DFT results

Q: What does PBE give for bismuth vanadium tetraoxide (BiVO4) (Ama2)?
A: The calculated band gap is 3.0 eV.